Crystal & Space group & Case & Functional & Result & expt. \\
\hline
Cu$_{6}$AlGa & Pmm2 & at 5 gigapascals & DFT-LDA & computed band gap 0.00 eV & - \\
PbZrO$_{3}$ & I4/m & - & DFT (PBE) & orientationally averaged effective hole mass (harmonic average) 1.163 m0 & - \\
GeC$_{7}$ & P$\bar{4}$3m & - & GFN1-xTB (tight binding) & V/N 7.1 Å³ per atom & - \\
MnFe$_{2}$Ni$_{2}$ & P4/mmm & uniaxial [001] strain of -0.75% & PET-OMat-S (machine-learned potential) & ΔE vs. the undeformed cell 0.276 meV atom⁻¹; tension-positive uniaxial stress -1.032 GPa & - \\
B2 CoAl & Pm$\bar{3}$m & - & rSCAN & average DOS within approximately ±0.2 eV of the Fermi level 0.348 states/eV per atom; ⟨v$_{F}$⟩ 3.001 10⁵ m/s; free-carrier plasma energy averaged over all directions 3.882 eV; ⟨ρλ⟩ (orientational average) 19.02 10⁻¹⁶ Ω m² & - \\
Cd$_{8}$S$_{5}$Se$_{3}$ & Pm & - & mBJ & computed min. direct gap 2.335 eV & - \\
Mo$_{2}$S$_{3}$Se & - & freestanding sheet & r2SCAN meta-GGA & average in-plane Young's modulus Y$_{2D}$ 126.0 N/m & - \\
GeSi$_{7}$ & Cm & - & DFT (PBEsol) & orientationally averaged effective hole mass (harmonic average) 0.202 m0 & - \\
HfZr & P$\bar{6}$m2 & +1% equibiaxial strain in (0001) & DFT (PBEsol) & average DOS within approximately ±0.2 eV of the Fermi level 0.896 states/eV per atom; ⟨v$_{F}$⟩ 3.085 10⁵ m/s; ΔE vs. the undeformed cell 2.441 meV atom⁻¹; ⟨σ$_{∥}$⟩ (tension positive) 1.752 GPa & - \\
HfSi$_{5}$N$_{8}$ & I$\bar{4}$ & - & PET-OMat-S+D3(BJ) (machine-learned potential) & C$_{11}$ 189.9 GPa; C$_{12}$ 347.3 GPa; C$_{13}$ 181.9 GPa; C$_{33}$ 255.5 GPa; C$_{44}$ 119.9 GPa & - \\
CdSnAs2 & P-4m2 & - & DFT (PBEsol) & Voigt–Reuss–Hill shear modulus 20.96 GPa; VRH-averaged elastic modulus E 55.77 GPa; relative total energy (I$\bar{4}$2d phase taken as zero) 23.23 meV atom⁻¹ & CdSnAs2 (I-42d): Young's modulus = 75 GPa \\
W2MoReS8 & Cm & - & GFN1-xTB (tight binding) & average DOS within approximately ±0.4 eV of the Fermi level 0.238 states/eV per atom & - \\